{"compound": "LaAg3Ti4O12", "space_group": "Im-3, no. 204", "method": "DFT-r2SCAN", "elastic stiffness C11 [GPa]": 308, "elastic stiffness C12 [GPa]": 159, "elastic stiffness C44 [GPa]": 103}
{"compound": "Ag3SnSe2S2", "space_group": "C2", "method": "r2SCAN+rVV10", "silver 4d density of states at the Fermi energy per eV per silver atom": 0.50, "tin 5s density of states at the Fermi energy per eV per tin atom": 0.009, "tin 5p density of states at the Fermi energy per eV per tin atom": 0.045, "selenium 4p density of states at the Fermi energy per eV per selenium atom": 1.14, "sulfur 3p density of states at the Fermi energy per eV per sulfur atom": 0.80}